Calculated properties

InCu<sub>4</sub>Y (space group F-43m, cubic) (no spin) was studied in DFT (r2SCAN), where its energy of formation equals -0.3 eV per atom.